First-principles data

diffusion of the pair of substitutional Ge and a vacancy on Al sites along the Σ5 (310)[001] symmetric tilt grain boundary in L12 Al3Sc by DFT-PBEsol (remark: not checked against measurements) → E_seg relative to the same defect in bulk Al3Sc (negative = bound) -1.55 eV